DFT results

Ag7Cu3(110) surface in P4mm, no. 99, 6.0 Å thick layer by optPBE-vdW (remark: doubtful) -> density of states within about 0.2 eV of the Fermi level 0.287 states/eV per atom